| Formula | Space group | System | Functional | Remark | Result |
|---|---|---|---|---|---|
| scission of Mo(CO)6* into Mo(CO)5* and CO* on Si-terminated MoSi2 (112) in its tetragonal form, precovered with 4.8 H atoms per nm² | - | lateral cell area: 1.65 nm² | rev-vdW-DF2 | this method missed its lab check on clean surfaces' barriers; it binds differently on the clean surface | energy of the transition state less that on the clean surface, both relative to the gas 0.05 eV |
| GaN(10-10) surface terminated by one NH2 per top-layer Ga and one H per top-layer N | - | reaction NH2* + N2H4 → NHNH2* + NH3 (surface group's replacement), lateral cell area of 0.99 nm² | rev-vdW-DF2//r²SCAN+rVV10 | not checked against measurements; a lower path may exist | activation barrier (from the adsorbed state) 1.78 eV; transition-state energy (relative to the separated reactants) 1.26 eV; reverse barrier (from the adsorbed products) 1.62 eV |
| HfO2(001) (monoclinic, hydroxylated, 7.6 bridging OH/nm²) | - | band of the O-H stretch of OH bonded to two Hf (the lower in wavenumber of 2 such; one mode per cell) at the reacting site after the step O-H* + O-MoO2Cl* → (O)2MoO2* + HCl (earlier: MoO2Cl2 binds at O-H and loses Cl as HCl), A_cell = 1.1 nm² | PBEsol | such values missed their lab check in r2SCAN+rVV10; the product may have lower forms | harmonic wavenumber 3697 cm-1 |
| single interstitial Ag atom in a-Al3O3N | - | averaged over cells with only the lowest-energy site of each counted | PBEsol on r²SCAN geometries | not checked against measurements; a learned potential made the glass; charge or spin leaves the guest in some cells | transition level above valence band (+2/+1) 0.02 eV |
| Ca-doped, O-deficient Pca2_1 HfO2 with Ca on 3.12% of cation sites and O vacancies on 1.56% (charge-compensating) plus 3.12% (uncompensated) of the O sites | - | cell relaxed to zero stress, single Hf31CaO61 SQS, all units switched together via the tetragonal structure | r²SCAN+rVV10 | - | mean travel of the anions relative to the cations 0.546 Å; effective charge of an anion over its travel -1.94 e |
| β-ZrF4 (100) surface | - | ligand transfer F* + CH3COOH → CH3COO* + HF, which hands CH3COO to a top Zr atom (originally bonded to 6 F), A = 1.54 nm² per surface cell | r²SCAN+rVV10 | not checked against measurements | adsorption energy before reaction (negative if bound) -1.76 eV; reaction energy (from the separated reactants to the adsorbed products, before desorption) -0.87 eV; reaction energy (from the separated reactants to the separated products, in the surface's lowest form found) -0.70 eV |
| amorphous gallium-zinc oxide (1:1 Ga:Zn) | - | O atom (bonded to 1 Ga and 2 Zn; 2.89 Å from the defect) at an O vacancy with one H 2.5 Å away (charge -1; as H on metal; the missing O was bonded to 1 Ga and 2 Zn; the metals nearest to the vacant site are Ga at 1.6 Å, Zn at 1.7 Å, Zn at 2.2 Å, Ga at 2.9 Å and Ga at 3.3 Å) | r²SCAN | not checked against measurements; a learned potential made the glass; metals trap two of the electrons; without the cell's charged background, about 0.2 eV higher per unit of positive charge; with the core hole its sign may differ | initial-state O 1s binding-energy shift (relative to its element's mean in the defect-free film) -0.13 eV; initial-state O 1s binding-energy shift (relative to the same atom without the defect) 0.01 eV |
| wurtzite zinc(II) oxide | - | Zn-site Tc, charge +3, spin 1, about C3v symmetry, nucleus: Zn with 4 O at 1.90 to 2.24 Å, 3.11 Å from the atom with the most spin, mean of 3 alike | HSE06 | the isotropic part lacks core polarization | principal ⁶⁷Zn hyperfine value (smallest in size) 6.35 MHz; principal ⁶⁷Zn hyperfine value (middle in size) 6.49 MHz; principal ⁶⁷Zn hyperfine value (largest in size) 7.53 MHz |
| amorphous indium-gallium oxide (1:2 In:Ga) | - | O atom (bonded to 2 In and 2 Ga at 1.92 to 2.34 Å), defect-free, melt-quenched sample 5 | r²SCAN with semicore states | such values missed their lab check; a learned potential made the glass | quadrupole coupling C_Q of ¹⁷O 4.60 MHz |
| Br-doped CdTe (F-43m, 2.3×10²⁰ cm⁻³, 1.56% of Te sites substituted) | - | regular array of uncharged dopant atoms, r2SCAN+rVV10-optimized cell of the undoped host, spin-orbit effects omitted | r²SCAN | not checked against measurements | band velocity relative to the undoped band's (corrected for the array's band folding, at the Fermi surface) 0.97; spectral weight kept by the unfolded band (at the Fermi surface) 88 %; share of the band on Br (at the Fermi surface) 1.5 %; share of the band on the replaced atom before doping (at the Fermi surface) 0.9 % |
| α-cristobalite SiO2(101) with 4.9 single silanols per nm² | - | band of the torsion of OH bonded to Si (one mode per cell) at the reacting site before the step Hf-O-H* + SiCl4 → Hf-O-SiCl3* + HCl (earlier: HfCl4 binds at O-H and loses Cl as HCl, then H2O replaces the grafted group's Cl with OH, releasing HCl (three times)), 1.6 nm² cell | PBEsol | such values missed their lab check in r2SCAN+rVV10 | harmonic wavenumber 870 cm-1 |
| monoclinic gallium oxide | - | calcium-beryllium pair (Ca_Ga–Be_Ga), charge -1, spin 1/2, on the Ga site with 4 O at a mean 1.84 Å and the Ga site with 6 O at a mean 2.00 Å, about C1 symmetry, nucleus: Ga with 6 O at 1.92 to 2.08 Å, 4.0 Å from the atom with the most spin | DD-PBE0 on HSE06 geometries | - | quadrupole coupling eQVzz/h of ⁶⁹Ga 10.5 MHz; net spin on the atom (in its Voronoi cell) 0.000 electrons |
| bixbyite indium oxide | Ia-3, no. 206 | fluorine at an interstitial site (F_i), total magnetic moment 1 μB for q = 0 and 0 μB for q = -1 | HISS | one vibration describes it poorly; such values missed their lab check | effective phonon energy (charge 0, along the 0/-1 configuration coordinate) 22 meV; Huang Rhys factor (charge -1, from the geometry of charge 0) 61; effective phonon energy (charge -1, along the 0/-1 configuration coordinate) 27 meV |
| isolated Co atom adsorbed on Cu(100) covered by two pseudomorphic Ni overlayers | - | - | PBEsol | the added element's arrangement is assumed | energy change on exchange with a surface atom -0.117 eV |
| O interstitial in amorphous In-Zn-O (In:Zn = 2:1) | - | at a site where it rests at charge 0 as a peroxide ion, with O bonded to In at 2.21 Å, In at 2.27 Å, In at 2.27 Å, and O bonded to In at 2.09 Å, In at 2.36 Å, In at 2.64 Å, Fermi level at the conduction band minimum, against ½O2 | HSE06 (relaxed in HSE06) | a learned potential made the glass; not checked against measurements, and a related check on crystals missed; one site in one model; includes a lasting rearrangement of the glass | formation energy (charge -1) 0.53 eV; formation energy (charge -2) -0.63 eV |
| gas-phase dissociative electron attachment e⁻ + Co(CO)2(NO)(NMe3) → Co(CO)2(NMe3)⁻ + NO | - | - | PBE0-D3(BJ)//ωB97X-D3(BJ) | not checked against measurements; the double hybrid and the other functionals disagree | thermochemical threshold energy at 0 K 1.68 eV |
| InAlP2 (P-4m2) with Cd on 3.12% of the In sites (3.4×10²⁰ cm⁻³) | - | ordered alloy, periodic array of neutral dopants, at the undoped r2SCAN lattice, no spin-orbit coupling | r²SCAN | not checked against measurements | Fermi level below the valence band edge (undoped host with as many holes in rigid bands) 0.151 eV; density of states at the Fermi level (undoped host with as many holes in rigid bands) 4.2e+21 per eV per cm³ |
| amorphous InGaZnO_x (In/Ga/Zn molar ratio 10/1/1) | - | O atom (bonded to 4 In; 3.55 Å from the defect) at an O vacancy holding two H (charge 0; as two H on metals; the missing O was bonded to 2 In and 1 Ga; nearest metals In at 1.8 Å, In at 2.1 Å, Ga at 2.9 Å, In at 3.2 Å and In at 3.5 Å) | LAK on r²SCAN geometries | such values missed their lab check; a learned potential made the glass; the sign means little, as η is near 1 | quadrupole coupling C_Q of ¹⁷O 1.16 MHz |
| C on O's site with added H near the interface of amorphous Al2O3 on bixbyite In2O3(001) | - | 2.5 Å into the bixbyite In2O3 from interface 1 | HSE06 | one site in one model; the passivant doesn't stay bonded at the defect; includes a wider rearrangement of the stack; an unsure charge correction; its depth differs with its charge; this method missed its lab check | transition level above valence band of bixbyite In2O3 (+7/+3) 2.49 eV |
| missing O atom with N added, near the boundary of amorphous HfO2 on amorphous InGa3Zn2O8 | - | depth in a-HfO2 = 0.1 Å, relative to interface 2 | r²SCAN | one site in one model; the glass itself may hold the carrier; the passivant doesn't stay bonded at the defect; the defect moves or rebonds away from this site; includes a wider rearrangement of the stack; its depth differs with its charge; the same calculation in HSE06 missed its lab check | transition level above valence band of amorphous InGa3Zn2O8 (+5/+4) 0.37 eV |
| rhombohedral ordered PbZr0.5Ti0.5O3 | R3m, no. 160 | iridium dopant on a lead site (Ir_Pb), at the 3a Wyckoff position with 9 O nearest neighbours, average distance 2.77 Å | r²SCAN with HSE06 band edges | a lower state may be missing; such peaks were too low in GaN | emission peak if radiative (electron capture at charge 0) 1.30 eV |
| TaCl5 on Si(111) whose top Si atoms each carry one Cl | - | coverage 0.87 × 10¹⁴ cm⁻², molecular state | r²SCAN+rVV10 | not checked against measurements | adsorption energy (negative if bound) -0.36 eV |
| bare, unpassivated (110) InAs | - | In atom (in C2H6In; bonded to 2 C, and to As of the surface) of the adsorbed product of the step InMe3 → InMe2* + Me*, surface concentration Γ = 0.64 nm⁻² | r²SCAN ΔSCF on r²SCAN+rVV10 geometries | its lab check passed, but had no case like this; its calibration, in a metal, may not carry over; the product may have lower forms | core-level In 3d5/2 binding energy (from the vacuum level of the adsorbate-free surface, calibrated to one measured line) 449.63 eV |
| reaction 5 Mo(N(CH3)2)4(g) + 3 SiH4(g) → Mo5Si3(s) + 16 HN(CH3)2(g) + 4 CH3NCH2(g) | - | - | RPBE//rev-vdW-DF2 | this method missed its lab check, putting depositions too far uphill | electronic reaction energy -9.40 eV; reaction free energy with each gas at 1 bar (200 °C) -17.58 eV; reaction free energy with each gas at 1 bar (300 °C) -19.40 eV; reaction free energy with each gas at 1 bar (400 °C) -21.20 eV |
| gas-phase protolysis Ir(EtCp)(CO)2 + HCOOH → Ir(HCOO)(CO)2 + EtCpH | - | EtCpH: 1-ethylcyclopentadiene | transition-state theory with Eckart tunneling on ωB97M-V//ωB97X-D3(BJ) | this method missed its lab check on rates; part of the path wasn't followed, so the barrier may be higher | log10 of the rate constant in cm³ molecule⁻¹ s⁻¹ (100 °C, high-pressure limit) -28.9; log10 of the rate constant in cm³ molecule⁻¹ s⁻¹ (200 °C, high-pressure limit) -26.1; log10 of the rate constant in cm³ molecule⁻¹ s⁻¹ (300 °C, high-pressure limit) -24.2; log10 of the rate constant in cm³ molecule⁻¹ s⁻¹ (400 °C, high-pressure limit) -22.9 |
| C on O's site with added H near the interface of amorphous Al2O3 on amorphous InGaZnO4 | - | 1.2 Å into the amorphous InGaZnO4 from interface 1 | HSE06 | one site in one model; its depth differs with its charge | net spin moment (charge state 0) 1 μB; largest Hirshfeld spin of one atom, on C (charge state 0) 0.60 μB |
| silicon vacancy near the interface of SiO2 with the (001) surface of relaxed Si0.75Ge0.25 | - | Si0.75Ge0.25 side of interface 1, d = 7.9 Å, NN = 1 Ge + 3 Si | HSE06 | one site in one model; one charge is only metastable; this method missed its lab check | vertical level above valence band of Si0.75Ge0.25 (charge +1 to 0) 0.22 eV; relaxation energy after the vertical transition (charge +1 to 0) 0.26 eV; vertical level above valence band of Si0.75Ge0.25 (charge 0 to +1) -0.33 eV; relaxation energy after the vertical transition (charge 0 to +1) 0.28 eV; mass-weighted displacement ΔQ between the charge states (+1/0) 7.8 amu^½ Å |
| Pd(111) with one top-layer Pd atom replaced by Nb | - | - | rev-vdW-DF2 | this method missed its lab check on pure metals | substitution energy (Nb taken from solid Nb, Pd returned to solid Pd) -2.08 eV; segregation energy (from the like site 4.5 Å deep, negative if this site is favored) 0.81 eV |
| gaseous MoCl5(NiPr2) | - | name: pentachloro(diisopropylamido)molybdenum | r²SCAN-D4//ωB97X-D3(BJ) | not checked against measurements | vertical electron affinity 3.31 eV |
| amorphous indium-gallium oxide (2:1 In:Ga) | - | 13 O atoms (those within 4 Å of the defect) at interstitial H (charge -1; as H on metal; nearest metals In at 1.8 Å, In at 2.0 Å, In at 3.0 Å, In at 3.4 Å and Ga at 3.5 Å) | r²SCAN | not checked against measurements; a learned potential made the glass; usually not the lowest form at this charge; includes a lasting rearrangement of the glass; without the cell's charged background, about 0.2 eV higher per unit of positive charge | mean initial-state O 1s binding-energy shift (relative to the same atoms without the defect) -0.08 eV |
| amorphous InGaZnO_x (In/Ga/Zn molar ratio 1/4/1) | - | O atom (bonded to 3 Ga; to 2 Ga without the defect; 3.00 Å from the defect) at interstitial H (charge +1; as a hydroxyl; nearest metals Zn at 2.5 Å, Ga at 2.6 Å, In at 2.6 Å, Ga at 2.8 Å and Ga at 2.8 Å) | LAK on r²SCAN geometries | such values missed their lab check; a learned potential made the glass; includes a lasting rearrangement of the glass | quadrupole coupling C_Q of ¹⁷O 6.19 MHz |
| diffusion of Zn along the (10-12)[1-210] symmetric tilt GB in hcp Ru | - | - | PBEsol | the same calculation in r2SCAN missed its lab check; may depend on the cell's width | migration barrier of the Zn interstitial or interstitialcy (along [1-210]) 0.70 eV; migration barrier of the Zn interstitial or interstitialcy (along [10-1-1]) 1.70 eV |